{"compound": "Sr2HgO3", "space_group": "I4/mmm, tetragonal", "method": "SevenNet-l3i5+D3(BJ) (machine-learned potential)", "formation energy [eV/atom]": -2.04}
{"compound": "VCu2", "space_group": "Cmcm", "method": "r2SCAN meta-GGA", "formation energy [eV/atom]": 0.16}
{"compound": "Ag2CdSe4", "space_group": "I41/a, tetragonal", "method": "HSE06 hybrid DFT", "formation energy [eV/atom]": -0.05}
{"compound": "LiSnAs", "space_group": "R-3m, rhombohedral", "method": "SevenNet-0 (machine-learned potential)", "formation energy [eV/atom]": -0.40}
{"compound": "TiRhPtAl", "space_group": "I-4m2, tetragonal", "method": "r2SCAN meta-GGA", "formation energy [eV/atom]": -1.08}
{"compound": "CdAl4As4S", "space_group": "R3m, rhombohedral", "method": "DFT-LDA", "remark": "doubtful: it includes the strain energy of another functional's geometry", "formation energy [eV/atom]": -0.55}
{"compound": "inverse perovskite Sc3InN", "method": "DFT (PBEsol)", "formation energy [eV/atom]": -1.23}
{"compound": "monoclinic barium bismuth oxide", "space_group": "C2/m, monoclinic", "method": "DFT (PBEsol)", "formation energy [eV/atom]": -1.90}
{"compound": "V2IrCu", "space_group": "P4/mmm, tetragonal", "method": "vdW-DF-cx", "remark": "doubtful: it includes the strain energy of another functional's geometry", "formation energy [eV/atom]": -0.14}
{"compound": "InAl2Ga2PAs4", "space_group": "Cm, monoclinic", "method": "HSE06 hybrid DFT", "formation energy [eV/atom]": -0.51}
{"compound": "platinum(IV) oxide", "space_group": "R-3m, rhombohedral", "method": "RPA@r2SCAN", "formation energy [eV/atom]": -0.47, "expt.": "PtO2 (phase not stated): formation enthalpy -134 kJ/mol (298 K)"}
{"compound": "Mo6Sn2O", "space_group": "P-3m1, trigonal", "method": "HSE06 hybrid DFT", "remark": "doubtful: it includes the strain energy of another functional's geometry", "formation energy [eV/atom]": 0.04}
{"compound": "Zr2SSeTe2", "space_group": "P3m1, trigonal", "method": "DFT-LDA", "formation energy [eV/atom]": -1.04}
{"compound": "Cu3Si4", "space_group": "I4/mmm, tetragonal", "method": "r2SCAN meta-GGA", "formation energy [eV/atom]": 0.38}
{"compound": "AgZnInTe2Se", "space_group": "P1, triclinic", "method": "r2SCAN+D4+SOC", "remark": "doubtful: it includes the strain energy of another functional's geometry", "formation energy [eV/atom]": -0.46}
{"compound": "GdTeCl", "space_group": "P4/nmm, tetragonal", "method": "rMS-RPBEl", "formation energy [eV/atom]": -1.71}
{"compound": "MgGa2Te3Se", "space_group": "P1, triclinic", "method": "DFT-LDA", "remark": "doubtful: it includes the strain energy of another functional's geometry", "formation energy [eV/atom]": -0.49}
{"compound": "Ca3GeO", "space_group": "Imma, orthorhombic", "method": "DFT (PBEsol)", "formation energy [eV/atom]": -1.63}
{"compound": "Cd4SSe2Te", "space_group": "P-4m2, tetragonal", "method": "DFT (PBEsol)", "formation energy [eV/atom]": -0.51}
{"compound": "Ca2Mg3Ag", "space_group": "R-3m, rhombohedral", "method": "optPBE-vdW", "formation energy [eV/atom]": -0.20}
{"compound": "Rb2LiTeH", "space_group": "P4/mmm, tetragonal", "method": "DFT-LDA", "formation energy [eV/atom]": -0.61}
{"compound": "CaTlO6I", "space_group": "P312, trigonal", "method": "DFT (PBEsol)", "formation energy [eV/atom]": -1.18}
{"compound": "MgHg6Te7", "space_group": "R3m, rhombohedral", "method": "rev-vdW-DF2", "remark": "doubtful: it includes the strain energy of another functional's geometry", "formation energy [eV/atom]": -0.19}
{"compound": "MgZr3N", "space_group": "Pm-3m, cubic", "method": "HSE06 hybrid DFT", "remark": "doubtful: it includes the strain energy of another functional's geometry", "formation energy [eV/atom]": -0.79}